Calculated properties

sodium neodymium oxide (NaNdO2) (space group I41/amd), (100) surface plane, outermost layer NaNdO2, subsurface NaNdO2 by r²SCAN (remark: 4f levels left out) → position of filled surface states above the valence band edge 0.26 eV, E_CBM − E_SS (lowest unoccupied surface state) 0.44 eV, half the trace of the surface stress tensor (tensile positive) 1.4 N/m
dysprosium orthoaluminate perovskite, (110) surface plane, outermost layer O, subsurface a half-occupied layer of O and Dy by r²SCAN (remark: 4f levels left out) → position of filled surface states above the valence band edge 0.61 eV, E_CBM − E_SS (lowest unoccupied surface state) 1.21 eV, half the trace of the surface stress tensor (tensile positive) -0.2 N/m
BaNdInO4 (space group P21/c), (100) surface, ending in O over Ba by r²SCAN (remark: 4f levels left out) → position of filled surface states above the valence band edge 0.56 eV, E_CBM − E_SS (lowest unoccupied surface state) 0.45 eV, half the trace of the surface stress tensor (tensile positive) -0.4 N/m
chromium molybdenum fluoride (CrMoF6) (space group R-3), (11-20) surface plane, outermost layer F, subsurface F and F by r2SCAN+U → position of filled surface states above the valence band edge 1.35 eV, E_CBM − E_SS (lowest unoccupied surface state) 0.77 eV, half the trace of the surface stress tensor (tensile positive) -0.3 N/m